{"formula": "InSc2YN4", "sg": "P4mm", "case": "at p = 7.5 GPa", "xc": "PBE", "volume [Å³ per atom]": 12.3}
{"formula": "Ti3Mo3C2N4", "sg": "P3m1", "xc": "PET-MAD-S 1.6 (machine-learned potential)", "elastic constant C44 [GPa]": 205.4, "Poisson's ratio (Hill average)": 0.248, "longitudinal speed of sound in a polycrystal [km/s]": 8.582, "transverse speed of sound in a polycrystal [km/s]": 4.968, "elastic Debye temperature [K]": 758.7}